Relaxed structures from a DFT study of Al on Si's site at the perfect screw dislocation in Si (Fd-3m)

They can include metastable forms and reference structures, such as a clean host or a free molecule. Learned potentials proposed many of the starting structures, and made any amorphous part.

The defect in the dipole's cell (AlSi575), relaxed in r2SCAN:
576
Lattice="20.3435 -18.8596 1.9249 19.8426 18.8596 -1.9245 0 0 15.3992" pbc="T T T"
Si 28.892 9.812 -0.955
Si 13.284 8.963 -0.691
Si 26.656 9.072 -0.735
Si 13.278 6.608 -0.626
Si 15.502 9.773 -0.554
Si 24.411 13.01 -0.576
Si 17.763 5.877 -0.463
Si 24.441 5.924 -0.534
Si 19.982 6.682 -0.453
Si 19.973 9.04 -0.496
Si 22.195 9.844 -0.538
Si 15.501 12.132 -0.522
Si 22.188 12.204 -0.486
Si 17.72 12.934 -0.446
Si 17.79 3.521 -0.322
Si 17.698 15.29 -0.314
Si 19.91 16.105 -0.292
Si 13.568 -0.453 0.047
Si 15.732 0.362 -0.03
Si 39.068 0.386 0.015
Si 19.856 18.458 -0.039
Si 5.596 0.442 0.08
Si 24.651 -3.501 0.392
Si 13.502 -2.813 0.36
Si 28.791 0.529 0.359
Si 5.485 2.786 0.359
Si 34.526 3.47 0.395
Si 26.872 -2.694 0.53
Si 32.31 2.645 0.524
Si 11.317 -3.703 0.644
Si 7.717 3.51 0.608
Si 11.306 -6.023 0.72
Si 7.71 5.884 0.703
Si 29.148 -6.667 0.834
Si 30.017 6.666 0.848
Si 30.022 9.026 0.923
Si 9.054 -6.689 1.044
Si 9.925 6.652 1.049
Si 9.926 9.016 0.968
Si 31.366 -5.909 1.187
Si 27.755 3.684 1.247
Si 27.763 6.004 1.172
Si 12.163 9.755 1.193
Si 25.546 9.851 1.237
Si 31.355 -3.538 1.276
Si 12.203 2.677 1.348
Si 14.41 5.841 1.343
Si 25.543 12.215 1.299
Si 6.762 -2.665 1.378
Si 16.631 6.644 1.437
Si 23.325 6.706 1.402
Si 16.625 9.002 1.387
Si 23.318 9.065 1.37
Si 18.846 9.806 1.429
Si 14.38 12.911 1.394
Si 4.543 -3.486 1.499
Si 33.583 -2.803 1.534
Si 25.57 2.792 1.529
Si 14.424 3.483 1.491
Si 21.105 5.904 1.479
Si 18.837 12.162 1.473
Si 21.055 12.968 1.462
Si 10.284 -0.551 1.603
Si 18.915 2.736 1.636
Si 21.127 3.546 1.612
Si 21.027 15.322 1.604
Si 33.488 -0.455 1.83
Si 25.501 0.432 1.838
Si 23.336 -0.38 1.915
Si 2.2 0.418 1.908
Si 12.402 0.352 1.882
Si 18.985 0.385 1.901
Si 35.709 0.357 1.921
Si 16.779 -0.431 1.952
Si 6.676 -0.339 2.027
Si 19.159 -16.12 2.184
Si 21.369 -15.304 2.203
Si 21.281 -3.538 2.207
Si 16.831 -2.785 2.186
Si 21.35 -12.948 2.335
Si 19.09 -6.699 2.339
Si 21.309 -5.893 2.349
Si 14.619 -3.589 2.29
Si 23.492 -2.723 2.252
Si 35.658 2.702 2.271
Si 4.361 3.576 2.285
Si 16.883 -12.22 2.376
Si 23.568 -12.145 2.409
Si 16.877 -9.861 2.427
Si 23.568 -9.787 2.441
Si 19.098 -9.056 2.383
Si 14.631 -5.945 2.422
Si 14.661 -13.026 2.469
Si 25.794 -6.624 2.511
Si 10.153 -2.774 2.511
Si 12.414 -9.092 2.625
Si 25.788 -8.98 2.578
Si 12.416 -6.743 2.632
Si 28.043 -3.49 2.577
Si 31.154 3.481 2.564
Si 28.031 -5.858 2.7
Si 8.812 2.867 2.655
Si 31.152 5.846 2.701
Si 8.71 0.561 2.931
Si 28.788 0.573 2.85
Si 28.893 9.827 2.901
Si 7.934 -5.868 3.035
Si 11.059 5.847 3.041
Si 32.51 -6.754 3.109
Si 28.903 2.88 3.099
Si 26.66 9.078 3.142
Si 7.945 -3.499 3.154
Si 30.252 -2.768 3.219
Si 11.06 3.481 3.182
Si 13.285 6.627 3.228
Si 26.66 6.722 3.154
Si 13.28 8.987 3.162
Si 24.439 5.932 3.325
Si 15.504 9.779 3.297
Si 22.191 9.838 3.31
Si 15.498 12.136 3.33
Si 24.407 13.001 3.262
Si 17.756 5.869 3.384
Si 19.976 6.677 3.393
Si 19.97 9.034 3.352
Si 22.186 12.196 3.361
Si 17.717 12.939 3.405
Si 34.711 -3.592 3.45
Si 3.393 -2.717 3.481
Si 15.563 2.698 3.473
Si 17.779 3.512 3.523
Si 24.455 3.576 3.451
Si 17.693 15.296 3.542
Si 36.923 -2.787 3.553
Si 22.244 2.768 3.559
Si 19.905 16.107 3.563
Si 26.756 -0.338 3.723
Si 3.245 -0.377 3.821
Si 36.88 -0.432 3.794
Si 15.603 0.355 3.828
Si 22.283 0.417 3.826
Si 39.085 0.384 3.84
Si 19.839 18.458 3.832
Si 13.378 -0.459 3.93
Si 20.096 -0.402 3.854
Si 5.409 0.437 3.899
Si 32.499 0.353 3.87
Si 22.495 -16.092 4.103
Si 18.031 -15.346 4.142
Si 17.951 -3.569 4.125
Si 20.161 -2.754 4.102
Si 24.639 -3.485 4.239
Si 13.489 -2.804 4.209
Si 30.378 -0.549 4.151
Si 5.473 2.795 4.21
Si 18.009 -12.988 4.281
Si 24.689 -12.93 4.336
Si 20.228 -12.179 4.27
Si 20.222 -9.821 4.31
Si 15.755 -6.727 4.334
Si 22.44 -6.656 4.298
Si 17.973 -5.925 4.258
Si 34.519 3.484 4.256
Si 13.539 -12.244 4.439
Si 15.757 -9.085 4.367
Si 22.444 -9.016 4.351
Si 24.662 -5.848 4.393
Si 26.858 -2.666 4.359
Si 32.297 2.678 4.4
Si 26.911 -12.148 4.507
Si 13.539 -9.89 4.504
Si 26.912 -9.793 4.518
Si 11.257 -3.527 4.458
Si 7.657 3.685 4.495
Si 11.265 -5.902 4.556
Si 7.67 6.003 4.568
Si 29.149 -6.685 4.689
Si 30.019 6.652 4.692
Si 29.141 -9.043 4.764
Si 9.93 9.022 4.819
Si 30.019 9.015 4.767
Si 9.05 -6.669 4.902
Si 9.922 6.665 4.894
Si 31.401 -6.021 5.017
Si 27.797 5.899 5.035
Si 31.408 -3.7 5.09
Si 27.805 3.531 5.131
Si 12.162 9.766 5.062
Si 25.529 9.879 5.085
Si 6.772 -2.696 5.198
Si 12.213 2.648 5.227
Si 14.409 5.831 5.193
Si 16.626 9 5.236
Si 23.312 9.068 5.221
Si 25.528 12.231 5.152
Si 4.549 -3.501 5.336
Si 14.432 3.467 5.346
Si 21.096 5.908 5.328
Si 16.631 6.639 5.288
Si 23.315 6.71 5.254
Si 18.848 9.805 5.278
Si 18.842 12.163 5.32
Si 14.381 12.913 5.251
Si 21.062 12.971 5.31
Si 33.595 -2.813 5.381
Si 25.578 2.787 5.379
Si 8.69 0.532 5.453
Si 18.906 2.738 5.482
Si 21.117 3.553 5.46
Si 21.038 15.329 5.45
Si 33.657 -0.454 5.708
Si 6.572 -0.372 5.733
Si 18.963 0.384 5.727
Si 25.667 0.439 5.658
Si 16.775 -0.435 5.756
Si 23.448 -0.372 5.754
Si 2.201 0.415 5.805
Si 35.826 0.357 5.775
Si 12.299 0.323 5.877
Si 19.166 -16.125 6.03
Si 21.377 -15.314 6.05
Si 16.824 -2.786 6.026
Si 14.614 -3.594 6.135
Si 21.288 -3.53 6.06
Si 23.502 -2.716 6.11
Si 35.673 2.699 6.114
Si 4.358 3.574 6.141
Si 21.354 -12.958 6.183
Si 16.882 -12.214 6.229
Si 19.099 -9.051 6.235
Si 19.093 -6.694 6.192
Si 21.312 -5.887 6.2
Si 14.661 -13.017 6.33
Si 23.573 -12.154 6.259
Si 16.878 -9.856 6.279
Si 23.566 -9.798 6.289
Si 14.631 -5.95 6.263
Si 12.408 -9.091 6.447
Si 25.792 -9.015 6.421
Si 12.408 -6.733 6.434
Si 25.787 -6.653 6.355
Si 28.009 -3.503 6.401
Si 8.821 2.755 6.362
Si 31.122 3.478 6.442
Si 28.012 -5.87 6.543
Si 10.163 -2.883 6.505
Si 31.135 5.848 6.558
Si 30.353 -0.58 6.671
Si 28.891 9.816 6.746
Si 10.265 -0.578 6.781
Si 7.917 -5.862 6.894
Si 30.256 -2.891 6.935
Si 11.042 5.845 6.885
Si 32.507 -6.743 6.996
Si 7.915 -3.497 7.033
Si 11.028 3.477 7.005
Si 26.648 6.741 6.956
Si 13.283 8.966 7.01
Si 26.652 9.086 6.964
Si 28.903 2.771 7.068
Si 13.278 6.61 7.074
Si 15.503 9.773 7.147
Si 24.411 13.01 7.125
Si 17.763 5.877 7.238
Si 24.438 5.929 7.166
Si 19.982 6.683 7.248
Si 19.973 9.04 7.205
Si 22.195 9.845 7.163
Si 15.501 12.132 7.18
Si 22.188 12.204 7.215
Si 34.704 -3.59 7.31
Si 3.413 -2.719 7.324
Si 15.581 2.705 7.332
Si 24.452 3.573 7.299
Si 17.72 12.934 7.254
Si 36.917 -2.785 7.411
Si 22.238 2.769 7.399
Si 17.791 3.521 7.379
Si 17.698 15.29 7.388
Si 19.91 16.105 7.408
Si 32.391 0.314 7.584
Si 22.277 0.415 7.631
Si 13.569 -0.452 7.748
Si 3.373 -0.376 7.681
Si 20.075 -0.402 7.681
Si 26.646 -0.382 7.689
Si 36.883 -0.434 7.685
Si 15.733 0.363 7.671
Si 39.068 0.385 7.707
Si 19.851 18.457 7.658
Si 5.597 0.441 7.781
Si 20.155 -2.753 7.949
Si 22.49 -16.091 7.963
Si 18.039 -15.341 7.987
Si 17.943 -3.564 7.972
Si 28.751 0.55 7.957
Si 18.013 -12.986 8.128
Si 20.231 -12.18 8.115
Si 22.437 -6.664 8.147
Si 17.966 -5.921 8.108
Si 24.641 -3.506 8.089
Si 13.503 -2.812 8.06
Si 5.486 2.786 8.059
Si 34.52 3.465 8.095
Si 24.69 -12.93 8.195
Si 20.223 -9.824 8.158
Si 15.752 -9.083 8.218
Si 22.443 -9.021 8.199
Si 15.747 -6.725 8.185
Si 24.657 -5.866 8.24
Si 26.859 -2.706 8.234
Si 32.301 2.643 8.223
Si 13.525 -12.233 8.292
Si 11.318 -3.701 8.344
Si 7.717 3.51 8.308
Si 26.904 -12.13 8.404
Si 13.524 -9.867 8.352
Si 26.908 -9.781 8.395
Si 11.306 -6.021 8.42
Si 7.71 5.885 8.403
Si 29.145 -6.676 8.534
Si 30.017 6.67 8.549
Si 29.144 -9.038 8.615
Si 30.023 9.028 8.622
Si 9.054 -6.685 8.744
Si 9.925 6.653 8.749
Si 9.925 9.017 8.669
Si 31.368 -5.921 8.869
Si 27.749 3.707 8.94
Si 27.759 6.02 8.863
Si 12.16 9.763 8.893
Si 25.546 9.852 8.941
Si 31.352 -3.561 8.971
Si 12.203 2.678 9.049
Si 14.409 5.844 9.044
Si 25.543 12.216 9.001
Si 6.762 -2.664 9.078
Si 16.631 6.645 9.138
Si 23.325 6.707 9.104
Si 16.624 9.003 9.088
Si 23.318 9.066 9.071
Si 18.845 9.806 9.13
Si 14.377 12.915 9.093
Si 4.543 -3.486 9.2
Si 33.575 -2.801 9.234
Si 25.572 2.791 9.224
Si 14.423 3.485 9.192
Si 21.105 5.904 9.18
Si 18.837 12.163 9.174
Si 21.055 12.968 9.163
Si 10.284 -0.55 9.303
Si 18.917 2.736 9.337
Si 21.129 3.547 9.315
Si 21.027 15.323 9.305
Si 33.487 -0.453 9.529
Si 25.495 0.429 9.531
Si 23.33 -0.381 9.608
Si 2.197 0.417 9.607
Si 12.402 0.353 9.583
Si 18.987 0.385 9.605
Si 35.707 0.355 9.606
Si 16.781 -0.431 9.655
Si 6.676 -0.339 9.728
Si 19.158 -16.123 9.884
Si 21.368 -15.307 9.903
Si 21.282 -3.538 9.907
Si 16.832 -2.785 9.886
Si 21.347 -12.953 10.034
Si 19.09 -6.7 10.039
Si 21.308 -5.893 10.049
Si 14.62 -3.588 9.99
Si 23.492 -2.723 9.953
Si 35.655 2.701 9.972
Si 4.361 3.575 9.985
Si 16.88 -12.222 10.076
Si 23.563 -12.152 10.109
Si 16.876 -9.862 10.126
Si 23.561 -9.796 10.14
Si 19.097 -9.057 10.083
Si 14.632 -5.944 10.122
Si 14.657 -13.029 10.169
Si 25.781 -6.644 10.209
Si 10.153 -2.774 10.212
Si 12.415 -9.091 10.325
Si 25.778 -8.994 10.277
Si 12.417 -6.742 10.331
Si 28.03 -3.531 10.264
Si 31.152 3.475 10.266
Si 28.01 -5.884 10.395
Si 28.786 0.585 10.427
Si 8.812 2.868 10.355
Si 31.155 5.84 10.398
Si 8.709 0.562 10.631
Si 28.894 9.826 10.603
Si 7.934 -5.868 10.736
Si 11.058 5.85 10.742
Si 32.505 -6.745 10.81
Si 28.896 2.87 10.769
Si 26.663 9.072 10.845
Si 7.945 -3.498 10.855
Si 30.223 -2.806 10.866
Si 11.059 3.483 10.883
Si 13.283 6.634 10.929
Si 26.666 6.714 10.858
Si 13.277 8.996 10.864
Si 24.443 5.929 11.025
Si 15.502 9.782 10.997
Si 22.192 9.838 11.011
Si 15.495 12.14 11.029
Si 24.407 13 10.964
Si 17.757 5.869 11.085
Si 19.977 6.676 11.094
Si 19.97 9.034 11.052
Si 22.186 12.196 11.061
Si 17.714 12.942 11.106
Si 34.706 -3.587 11.151
Si 3.393 -2.717 11.182
Si 15.564 2.698 11.173
Si 17.78 3.512 11.224
Si 24.462 3.573 11.151
Si 17.69 15.299 11.241
Si 36.919 -2.784 11.252
Si 22.25 2.767 11.259
Si 19.902 16.109 11.263
Si 26.778 -0.328 11.389
Si 3.241 -0.377 11.522
Si 36.872 -0.429 11.491
Si 15.604 0.355 11.53
Si 22.296 0.415 11.529
Si 39.078 0.384 11.537
Si 19.832 18.46 11.532
Si 13.379 -0.459 11.63
Si 20.105 -0.401 11.557
Si 5.406 0.437 11.599
Si 32.538 0.377 11.567
Si 22.494 -16.093 11.802
Si 18.028 -15.346 11.84
Si 17.954 -3.568 11.825
Si 20.165 -2.754 11.803
Si 24.653 -3.48 11.936
Si 13.489 -2.804 11.909
Al 30.352 -0.543 11.869
Si 5.472 2.795 11.911
Si 18.009 -12.988 11.98
Si 24.688 -12.931 12.036
Si 20.228 -12.179 11.969
Si 20.223 -9.82 12.01
Si 15.757 -6.726 12.034
Si 22.443 -6.654 11.998
Si 17.974 -5.924 11.958
Si 26.874 -2.657 12.045
Si 34.525 3.502 11.957
Si 13.54 -12.243 12.14
Si 15.758 -9.083 12.067
Si 22.445 -9.015 12.051
Si 24.665 -5.846 12.091
Si 32.318 2.684 12.095
Si 26.91 -12.149 12.207
Si 13.54 -9.89 12.203
Si 26.911 -9.794 12.219
Si 11.257 -3.528 12.158
Si 7.657 3.685 12.195
Si 11.266 -5.903 12.256
Si 7.67 6.004 12.269
Si 29.148 -6.683 12.386
Si 30.024 6.644 12.391
Si 29.14 -9.04 12.465
Si 9.93 9.026 12.52
Si 30.02 9.009 12.466
Si 9.05 -6.67 12.603
Si 9.921 6.668 12.595
Si 31.398 -6.008 12.722
Si 27.809 5.873 12.735
Si 31.387 -3.685 12.77
Si 27.822 3.495 12.832
Si 12.159 9.775 12.767
Si 25.532 9.873 12.787
Si 6.771 -2.696 12.899
Si 12.212 2.648 12.926
Si 14.408 5.831 12.891
Si 16.625 9.001 12.935
Si 23.313 9.065 12.921
Si 25.53 12.226 12.853
Si 4.549 -3.502 13.037
Si 14.431 3.468 13.045
Si 21.098 5.906 13.028
Si 16.63 6.64 12.987
Si 23.317 6.707 12.953
Si 18.848 9.805 12.977
Si 18.841 12.164 13.019
Si 14.379 12.918 12.951
Si 21.061 12.972 13.01
Si 33.58 -2.801 13.073
Si 25.587 2.782 13.078
Si 21.038 15.33 13.149
Si 8.689 0.531 13.152
Si 18.909 2.737 13.181
Si 21.121 3.55 13.16
Si 25.705 0.437 13.349
Si 6.571 -0.372 13.432
Si 33.665 -0.441 13.406
Si 18.968 0.384 13.428
Si 16.779 -0.435 13.456
Si 23.476 -0.372 13.456
Si 2.196 0.416 13.506
Si 35.83 0.356 13.484
Si 12.298 0.322 13.576
Si 19.164 -16.124 13.728
Si 21.375 -15.313 13.749
Si 16.825 -2.786 13.726
Si 14.614 -3.595 13.835
Si 21.296 -3.527 13.76
Si 23.513 -2.715 13.809
Si 35.675 2.7 13.812
Si 4.357 3.575 13.841
Si 21.355 -12.956 13.882
Si 16.89 -12.204 13.928
Si 19.103 -9.046 13.935
Si 19.097 -6.69 13.892
Si 21.316 -5.883 13.901
Si 14.672 -13.005 14.03
Si 23.573 -12.152 13.958
Si 16.883 -9.849 13.979
Si 23.568 -9.795 13.989
Si 14.631 -5.95 13.962
Si 12.408 -9.093 14.147
Si 25.795 -9.01 14.121
Si 12.408 -6.735 14.133
Si 25.793 -6.647 14.054
Si 28.025 -3.489 14.095
Si 8.82 2.754 14.062
Si 31.131 3.468 14.137
Si 28.017 -5.857 14.241
Si 10.162 -2.884 14.204
Si 31.138 5.839 14.259
Si 30.357 -0.547 14.438
Si 10.264 -0.578 14.48
Si 7.917 -5.864 14.594
Si 30.268 -2.864 14.642
Si 11.042 5.844 14.584
Si 32.502 -6.73 14.702
Si 7.915 -3.498 14.733
Si 11.028 3.477 14.704
Si 26.657 6.722 14.656
Si 28.921 2.739 14.789
Si 34.699 -3.585 14.997
Si 3.412 -2.719 15.023
Si 15.581 2.704 15.03
Si 24.455 3.568 14.995
Si 36.913 -2.782 15.111
Si 22.242 2.766 15.099
Si 32.401 0.317 15.297
Si 22.292 0.412 15.329
Si 3.371 -0.375 15.379
Si 20.084 -0.402 15.381
Si 26.679 -0.368 15.407
Si 36.883 -0.432 15.392
Si 20.157 -2.753 15.648
Si 22.489 -16.09 15.663
Si 18.04 -15.339 15.687
Si 17.945 -3.563 15.672
Si 18.016 -12.984 15.827
Si 20.233 -12.178 15.815
Si 22.442 -6.66 15.848
Si 17.967 -5.92 15.807
Si 24.69 -12.928 15.895
Si 20.226 -9.821 15.858
Si 15.752 -9.082 15.918
Si 22.446 -9.017 15.899
Si 15.747 -6.724 15.885
Si 24.664 -5.859 15.94
Si 13.526 -12.233 15.992
Si 26.905 -12.127 16.105
Si 13.524 -9.868 16.053
Si 26.91 -9.776 16.095
Si 29.145 -9.031 16.316
